DFT results

TaS<sub>2</sub> in R-3m, rhombohedral by r2SCAN-L → density of states N(E) averaged over approximately E<sub>F</sub> ± 0.4 eV 0.480 states/eV per atom